First-principles data

1. CdMg3O4 [Pmmm]: MACE-MPA-0 (machine-learned potential) formation energy -2.3 eV per atom
2. scheelite-type LuVO4 [I41/a]: vdW-DF2 formation energy -3.3 eV per atom